Task: estimate the PBEsol ΔSCF on r²SCAN+rVV10 geometries result for a surface N atom (bonded to 2 H and Si, and to Hf of the adsorbate; 0.1 Å above the adsorbate-free surface's top heavy atom) beside intact adsorbed HfCl4 on Si3N4 (amorphous, 4.3 NH2 + 4.3 NH per nm²) (areal coverage of 0.86 per square nanometer) (remark: its lab check passed, but had no case like this; one small patch, and a learned potential made the glass; the surface is metastable, as it has a lower form).
Answer: EB(N 1s) (adsorbate-free surface E_vac = 0, calibrated to one experimental line) 403.38 eV and N 1s BE shift from the substrate signal 2.21 eV

Q: What does HSE06 ΔSCF on r²SCAN+rVV10 geometries give for an N atom (in C7H12NZr; bonded to 2 C and Zr) of the adsorbed product of the step O-Zr(C5H5)(NMe2)2* → O-ZrH(C5H5)(NMe2)* + MeN=CH2 (earlier: ZrCp(NMe2)3 binds at O-H and loses NMe2 as HNMe2) on OH-terminated α-cristobalite SiO2(101) bearing 4.9 single Si–OH groups per square nanometer (areal coverage of 0.61 per square nanometer) (remark: its lab check passed, but had no case like this; the product may have lower forms)?
A: The EB(N 1s) (adsorbate-free surface E_vac = 0, calibrated to one experimental line) is 403.62 eV.

Task: estimate the r²SCAN ΔSCF on r²SCAN+rVV10 geometries result for an N atom (in C2H7N, which has no bond to the surface; bonded to H and 2 C; donating an H bond to O) of reacted Zr(NMe2)4 (split into C6H18N3Zr (on Hf and O) and C2H7N (with H from the slab, with no bond to the surface)) on (-111)-oriented monoclinic HfO2 after surface hydroxylation (2.3 × 10¹⁴ terminal and 2.3 × 10¹⁴ bridging OH groups/cm²) (areal coverage of 0.76 per square nanometer) (remark: its lab check passed, but had no case like this; other products may be lower).
Answer: EB(N 1s) (adsorbate-free surface E_vac = 0, calibrated to one experimental line) 403.81 eV